First-principles data

amorphous In-Ga-Zn oxide (In:Ga:Zn = 1:4:1), In atom (bonded to 5 O and 1 H; to 6 O without the defect; 2.15 Å from the defect) at an O vacancy holding two H (charge 0; as two H on metals; the missing O was bonded to 3 Ga; nearest metals Ga at 2.1 Å, Ga at 2.3 Å, Ga at 2.9 Å, Zn at 3.0 Å and Ga at 3.2 Å)
functional: DFT (r2SCAN)
remark: such values missed their lab check, which had only other elements; a learned potential made the glass; includes a lasting rearrangement of the glass
quadrupole coupling C_Q of ¹¹⁵In: -182 MHz
field-gradient asymmetry η: 0.80

amorphous InGaZnO_x (In/Ga/Zn molar ratio 5/1/6), In atom (with a share of the trapped electrons; neighbours O at 2.08, 2.11 and 2.18 Å; nearest metal In at 2.96 Å; 1.5 Å from the defect) at an O vacancy (charge 0; the missing O was bonded to 3 In; nearest metals In at 1.5 Å, In at 2.2 Å, In at 2.6 Å, In at 3.5 Å and Zn at 3.5 Å)
functional: HSE06 on r²SCAN geometries
remark: such values missed their lab check, which had only other elements; a learned potential made the glass; includes a lasting rearrangement of the glass; the sign means little, as η is near 1
quadrupole coupling C_Q of ¹¹⁵In: -200 MHz
field-gradient asymmetry η: 0.85

a-InGaO (In:Ga = 3:1), In atom (bonded to 5 O at 2.00 to 2.23 Å), pristine, quenched model 6
functional: DFT (r2SCAN)
remark: such values missed their lab check, which had only other elements; a learned potential made the glass
quadrupole coupling C_Q of ¹¹⁵In: 241 MHz
field-gradient asymmetry η: 0.11

amorphous In-Zn oxide (In:Zn = 1:3), In atom (bonded to 5 O; 3.33 Å from the defect) (the higher in coupling of 2 such) at an O vacancy holding two H (charge 0; as two H on metals; the missing O was bonded to 1 In and 3 Zn; nearest metals In at 2.0 Å, Zn at 2.1 Å, Zn at 2.1 Å, Zn at 2.3 Å and In at 3.3 Å)
functional: LAK on r²SCAN geometries
remark: such values missed their lab check, which had only other elements; a learned potential made the glass
quadrupole coupling C_Q of ¹¹⁵In: 308 MHz

amorphous InGaZnO_x (In/Ga/Zn molar ratio 3/1/1), In atom (with a share of the trapped electrons; neighbours O at 2.08, 2.14, 2.23 and 2.28 Å; nearest metal In at 2.76 Å; 2.11 Å from the defect) at an O vacancy with one H 3.6 Å away (charge -1; as H on metal; the missing O was bonded to 2 In and 1 Zn; the metals nearest to the vacant site are In at 1.6 Å, In at 2.1 Å, In at 2.2 Å, Zn at 2.6 Å and Zn at 3.1 Å)
functional: LAK on r²SCAN geometries
remark: such values missed their lab check, which had only other elements; a learned potential made the glass; it may ionize in a larger cell; metals trap two of the electrons, and in HSE06 such forms are almost never as stable as charge +1
quadrupole coupling C_Q of ¹¹⁵In: -255 MHz
field-gradient asymmetry η: 0.06

amorphous InGaZnO_x (In/Ga/Zn molar ratio 10/1/1), In atom (bonded to 6 O at 2.07 to 2.29 Å), pristine, quenched model 6
functional: DFT (r2SCAN)
remark: such values missed their lab check, which had only other elements; a learned potential made the glass
quadrupole coupling C_Q of ¹¹⁵In: -159 MHz
field-gradient asymmetry η: 0.60

amorphous InGaZnO_x (In/Ga/Zn molar ratio 2/1/3), In atom (with a share of the trapped electrons; neighbours O at 2.12, 2.18 and 2.23 Å; nearest metal In at 3.05 Å; 3.04 Å from the defect) at an O vacancy holding one H (charge -1; as H on metal; the missing O was bonded to 2 In and 2 Zn; nearest metals Zn at 1.8 Å, Zn at 1.9 Å, In at 2.4 Å, In at 3.1 Å and Zn at 3.5 Å)
functional: LAK on r²SCAN geometries
remark: such values missed their lab check, which had only other elements; a learned potential made the glass; the structure isn't a minimum in HSE06; it may ionize in a larger cell; metals trap two of the electrons, and in HSE06 such forms are almost never as stable as charge +1
quadrupole coupling C_Q of ¹¹⁵In: 323 MHz
field-gradient asymmetry η: 0.34

a-InZnO (In:Zn = 2:1), In atom (bonded to 5 O; 3.17 Å from the defect) at an O vacancy holding two H (charge 0; as two H on metals; the missing O was bonded to 3 In and 1 Zn; nearest metals In at 2.0 Å, In at 2.1 Å, In at 2.4 Å, Zn at 2.7 Å and In at 3.3 Å)
functional: HSE06 on r²SCAN geometries
remark: such values missed their lab check, which had only other elements; a learned potential made the glass
quadrupole coupling C_Q of ¹¹⁵In: 190 MHz

a-InZnO (In:Zn = 5:1), In atom (bonded to 5 O; 2.61 Å from the defect) at interstitial H (charge +1; as a hydroxyl; nearest metals In at 2.6 Å, In at 2.6 Å, In at 2.6 Å, In at 2.8 Å and In at 3.4 Å)
functional: LAK on r²SCAN geometries
remark: such values missed their lab check, which had only other elements; a learned potential made the glass
quadrupole coupling C_Q of ¹¹⁵In: 167 MHz

non-crystalline In2O3, In atom (neighbours O at 2.04, 2.14, 2.18, 2.21 and 2.45 Å; H at 1.87 Å; nearest metal In at 3.27 Å; 1.87 Å from the defect) at an O vacancy holding one H (charge -1; as H on metal; the missing O was bonded to 3 In; nearest metals In at 1.7 Å, In at 1.9 Å, In at 2.2 Å, In at 3.3 Å and In at 3.7 Å)
functional: LAK on r²SCAN geometries
remark: such values missed their lab check, which had only other elements; a learned potential made the glass; the structure isn't a minimum in HSE06; it may ionize in a larger cell; metals trap two of the electrons, and in HSE06 such forms are almost never as stable as charge +1
quadrupole coupling C_Q of ¹¹⁵In: 299 MHz
field-gradient asymmetry η: 0.75

a-InZnO (In:Zn = 1:1), In atom (bonded to 6 O; 3.61 Å from the defect) at interstitial H (charge -1; as a hydroxyl; nearest metals Zn at 2.5 Å, Zn at 2.7 Å, In at 2.8 Å, In at 2.8 Å and In at 3.0 Å)
functional: HSE06 on r²SCAN geometries
remark: such values missed their lab check, which had only other elements; a learned potential made the glass; it may ionize in a larger cell; metals trap two of the electrons, and in HSE06 such forms are almost never as stable as charge +1
quadrupole coupling C_Q of ¹¹⁵In: 223 MHz

amorphous InGaZnO_x (In/Ga/Zn molar ratio 3/2/1), In atom (with a share of the trapped electrons; neighbours O at 2.14, 2.17, 2.21 and 2.37 Å; nearest metal Ga at 2.63 Å; 2.1 Å from the defect) at an O vacancy holding one H (charge -1; as H on metal; the missing O was bonded to 2 In, 1 Ga and 1 Zn; nearest metals Ga at 1.6 Å, In at 2.1 Å, In at 2.2 Å, Zn at 2.9 Å and Zn at 3.0 Å)
functional: DFT (r2SCAN)
remark: such values missed their lab check, which had only other elements; a learned potential made the glass; it may ionize in a larger cell; metals trap two of the electrons, and in HSE06 such forms are almost never as stable as charge +1
quadrupole coupling C_Q of ¹¹⁵In: -301 MHz
field-gradient asymmetry η: 0.43

a-InGaO (In:Ga = 1:1), In atom (bonded to 6 O; 3.50 Å from the defect) at interstitial H (charge -1; as H on metal; nearest metals Ga at 1.7 Å, In at 1.9 Å, Ga at 2.9 Å, Ga at 3.0 Å and In at 3.5 Å)
functional: HSE06 on r²SCAN geometries
remark: such values missed their lab check, which had only other elements; a learned potential made the glass; usually not the lowest form at this charge
quadrupole coupling C_Q of ¹¹⁵In: -295 MHz

a-InGaZnO4 cooled at a rate of 3 × 10¹² K/s, In atom (bonded to 5 O at 2.06 to 2.27 Å), pristine, quenched model 6
functional: HSE06 on r²SCAN geometries
remark: such values missed their lab check, which had only other elements; a learned potential made the glass
quadrupole coupling C_Q of ¹¹⁵In: -244 MHz

amorphous InGaZnO_x (In/Ga/Zn molar ratio 1/3/2), In atom (bonded to 5 O at 2.05 to 2.24 Å), pristine, quenched model 8
functional: DFT (r2SCAN)
remark: such values missed their lab check, which had only other elements; a learned potential made the glass; the sign means little, as η is near 1
quadrupole coupling C_Q of ¹¹⁵In: 227 MHz
field-gradient asymmetry η: 0.96

amorphous InGaZnO_x (In/Ga/Zn molar ratio 2/1/2), In atom (bonded to 5 O; 3.70 Å from the defect) at an O vacancy (charge 0; the missing O was bonded to 2 In, 1 Ga and 1 Zn; nearest metals Zn at 1.5 Å, Ga at 1.6 Å, In at 2.7 Å, In at 2.7 Å and Zn at 3.2 Å)
functional: HSE06 on r²SCAN geometries
remark: such values missed their lab check, which had only other elements; a learned potential made the glass
quadrupole coupling C_Q of ¹¹⁵In: 216 MHz

a-InGaO (In:Ga = 1:2), In atom (neighbours O at 2.05, 2.06, 2.10, 2.18 and 2.27 Å; nearest metal Ga at 3.25 Å; 2.58 Å from the defect) at interstitial H (charge +1; as a hydroxyl; nearest metals Ga at 2.4 Å, In at 2.6 Å, Ga at 3.1 Å, Ga at 3.2 Å and In at 3.2 Å)
functional: DFT (r2SCAN)
remark: such values missed their lab check, which had only other elements; a learned potential made the glass; includes a lasting rearrangement of the glass
quadrupole coupling C_Q of ¹¹⁵In: 220 MHz
field-gradient asymmetry η: 0.42

a-InGaO (In:Ga = 2:1), In atom (bonded to 6 O and 1 H; to 7 O without the defect; 2.31 Å from the defect) at an O vacancy with one H 4.1 Å away (charge -1; as H on metal; the missing O was bonded to 1 In and 2 Ga; the metals nearest to the vacant site are In at 1.6 Å, In at 1.6 Å, In at 2.9 Å, In at 3.2 Å and Ga at 3.5 Å)
functional: DFT (r2SCAN)
remark: such values missed their lab check, which had only other elements; a learned potential made the glass; metals trap two of the electrons, and in HSE06 such forms are almost never as stable as charge +1
quadrupole coupling C_Q of ¹¹⁵In: 195 MHz
field-gradient asymmetry η: 0.24

amorphous InGaZnO_x (In/Ga/Zn molar ratio 2/1/1), In atom (bonded to 5 O; 3.61 Å from the defect) at an O vacancy holding one H (charge -1; as H on metal; the missing O was bonded to 1 In, 1 Ga and 1 Zn; nearest metals Ga at 1.5 Å, In at 1.8 Å, Zn at 2.1 Å, In at 3.6 Å and In at 3.6 Å)
functional: DFT (r2SCAN)
remark: such values missed their lab check, which had only other elements; a learned potential made the glass; it may ionize in a larger cell; metals trap two of the electrons, and in HSE06 such forms are almost never as stable as charge +1
quadrupole coupling C_Q of ¹¹⁵In: 308 MHz
field-gradient asymmetry η: 0.62

amorphous InGaZnO_x (In/Ga/Zn molar ratio 2/3/1), In atom (bonded to 6 O; 3.03 Å from the defect) at interstitial H (charge -1; as H on metal; nearest metals Ga at 1.7 Å, In at 2.2 Å, Ga at 2.8 Å, Zn at 2.9 Å and In at 3.0 Å)
functional: DFT (r2SCAN)
remark: such values missed their lab check, which had only other elements; a learned potential made the glass; usually not the lowest form at this charge; includes a lasting rearrangement of the glass
quadrupole coupling C_Q of ¹¹⁵In: 307 MHz
field-gradient asymmetry η: 0.30

amorphous In-Zn oxide (In:Zn = 1:2), In atom (bonded to 5 O; to 6 O without the defect; 2.55 Å from the defect) at an O vacancy (charge +2; the missing O was bonded to 3 In and 1 Zn; nearest metals In at 2.2 Å, Zn at 2.2 Å, In at 2.5 Å, In at 2.5 Å and Zn at 3.2 Å)
functional: HSE06 on r²SCAN geometries
remark: such values missed their lab check, which had only other elements; a learned potential made the glass; includes a lasting rearrangement of the glass; the sign means little, as η is near 1
quadrupole coupling C_Q of ¹¹⁵In: 282 MHz

a-InZnO (In:Zn = 1:5), In atom (bonded to 5 O and 1 H; to 6 O without the defect; 2.00 Å from the defect) at an O vacancy holding one H (charge +1; as H on metal; the missing O was bonded to 2 In and 1 Zn; nearest metals Zn at 2.0 Å, In at 2.1 Å, In at 2.5 Å, Zn at 2.8 Å and Zn at 3.2 Å)
functional: HSE06 on r²SCAN geometries
remark: such values missed their lab check, which had only other elements; a learned potential made the glass
quadrupole coupling C_Q of ¹¹⁵In: -161 MHz

a-InGaO (In:Ga = 1:5), In atom (bonded to 5 O and 1 H; to 5 O without the defect; 2.33 Å from the defect) at an O vacancy holding two H (charge 0; as two H on metals; the missing O was bonded to 1 In and 2 Ga; nearest metals Ga at 2.0 Å, In at 2.0 Å, Ga at 2.4 Å, Ga at 3.0 Å and Ga at 3.2 Å)
functional: LAK on r²SCAN geometries
remark: such values missed their lab check, which had only other elements; a learned potential made the glass
quadrupole coupling C_Q of ¹¹⁵In: -265 MHz

amorphous In-Ga-Zn oxide (In:Ga:Zn = 3:1:2), In atom (bonded to 5 O and 1 H; to 6 O without the defect; 2.08 Å from the defect) at an O vacancy holding two H (charge +2; as one H on metal and a hydroxyl; the missing O was bonded to 1 In and 2 Zn; nearest metals Zn at 1.9 Å, Zn at 2.0 Å, In at 2.1 Å, In at 3.3 Å and Ga at 3.4 Å)
functional: LAK on r²SCAN geometries
remark: such values missed their lab check, which had only other elements; a learned potential made the glass; the sign means little, as η is near 1
quadrupole coupling C_Q of ¹¹⁵In: 38 MHz